1. Mg$_3$Ga$_{10}$Ge$_3$P$_{16}$ (No. 218): r2SCAN meta-GGA crystallographic density D$_x$ 3.68 g/cm^3, energy relative to competing phases 12 meV atom⁻¹, E$_{coh}$ per atom 3.57 eV per atom
2. Ag$_3$CrF$_6$ (No. 148): r2SCAN meta-GGA K$_0$ 62 GPa
3. In$_2$Ti$_2$O$_7$(331) surface (No. 227): r2SCAN meta-GGA surface energy 0.96 J/m2
4. ScGe (Pnma): r2SCAN meta-GGA crystallographic density D$_x$ 5.13 g/cm^3, energy relative to competing phases 13 meV atom⁻¹, E$_{coh}$ per atom 4.84 eV per atom, density of states at the Fermi level 0.42 per eV per atom
5. RhIr$_7$BeHgAl$_6$ (No. 129): r2SCAN meta-GGA magnetic moment per atom 0.00 μB/atom
6. Bi5GaGeSi5O21 (P1): B3LYP enthalpy of formation -2.12 eV per atom
7. Zr$_5$Pt$_2$In$_4$ (No. 62): r2SCAN meta-GGA magnetic moment per atom 0.00 μB/atom
8. NiNb7S16 (P2/m): r²SCAN+rVV10 enthalpy of formation -1.11 eV per atom
9. Ba$_3$Ag$_4$ (No. 148): r²SCAN+rVV10 K$_0$ 29 GPa
10. SrCa$_2$GeI$_2$ (No. 12): r²SCAN+rVV10 magnetic moment per atom 0.00 μB/atom
11. FeNi$_3$Si$_2$P$_{10}$(-111) surface (No. 2), spin-restricted: r2SCAN meta-GGA surface energy 1.20 J/m2
12. KSc$_9$Mg$_9$B$_{30}$ (No. 157): DFT-LDA magnetic moment per atom 0.00 μB/atom
13. K(HNO$_3$)$_2$(NO$_3$) (No. 1), spin-restricted: r²SCAN+rVV10 cell volume per atom 12.6 A^3/atom
14. Ti3Os5Ge2 (R-3m), (10-14) surface: r2SCAN meta-GGA (remark: may be polar) surface energy 3.03 J/m2
15. Rb2CuAl4Si2 (I4/mmm): r²SCAN+rVV10 crystallographic density D$_x$ 3.28 g/cm^3, energy relative to competing phases 12 meV atom⁻¹, E$_{coh}$ per atom 3.52 eV per atom, density of states at the Fermi level 0.23 per eV per atom
16. LaBiO3 (R3c): a search for hops corrected in HSE06 (with a learned potential, which alone relaxed some or all structures) HSE06 migration barrier of interstitial Cu along the lowest-energy path 0.54 eV
17. PbCo$_7$F$_{16}$ (No. 5): r²SCAN+U cell volume per atom 11.6 A^3/atom
18. Pt$_2$Sn (No. 123): r²SCAN+rVV10 cell volume per atom 16.8 A^3/atom
19. La$_2$NiBi(101) surface (No. 62), spin-restricted: DFT (PBEsol) surface energy 0.78 J/m2
20. Gd8Fe7O24 (P-1): HSE06 hybrid DFT calculated electronic band gap 1.75 eV
21. pyrochlore Tm$_2$Ti$_2$O$_7$: HSE06 hybrid DFT crystallographic density D$_x$ 7.29 g/cm^3, energy relative to competing phases 12 meV atom⁻¹; vs observed: density = 7010 kg/m³
22. BC$_{35}$N$_2$ (No. 8): r²SCAN+rVV10 cell volume per atom 8.6 A^3/atom
23. Th$_2$PaP$_4$ (No. 122): r2SCAN meta-GGA enthalpy of formation -1.51 eV per atom
24. BiGeBO$_5$ (No. 144): r2SCAN meta-GGA magnetic moment per atom 0.00 μB/atom